crystal  symmetry  case  theory  remark  result
VZrCN  #123  -  DFT-PBEsol  doubtful  mean density of states in a window of roughly ±0.2 eV centred on EF 0.618 states/eV per atom; mean Fermi velocity ⟨vF⟩ 4.396 10⁵ m/s
AlMoN2  #164  at 3 GPa  DFT-PBEsol  -  volume 9.0 Å3/atom
Ti2HfMoSi4  #25  -  DFT-PBEsol  -  mean density of states in a window of roughly ±0.2 eV centred on EF 0.649 states/eV per atom
Cd2AlNbS6  R3  +0.75% biaxial strain in the (11-20) plane  DFT-PBE  -  me* 0.33 mₑ
μ-Nb7Fe6  -  -  PET-OMat-S (machine-learned potential)  -  lowest ω_opt(Γ) (< 0 if imaginary) 72.01 cm⁻¹
Lu2Bi2AsCl  #156  -  PBE+D3(BJ)  -  mean density of states in a window of roughly ±0.4 eV centred on EF 0.645 states/eV per atom
GeSi2  #8  +2% uniaxial strain along [010], other dimensions held  GFN1-xTB (tight binding)  -  calculated minimum direct band gap 0.386 eV
ordered W0.25Mo0.75S1.25Se0.75  #6  +6.75% shear strain between [010] and [001]  GFN1-xTB (tight binding)  doubtful: it relaxed to a cell whose proportions differ from the given one's by over 8%  ΔE vs. the undeformed cell 2.116 meV per atom; shear stress 0.397 GPa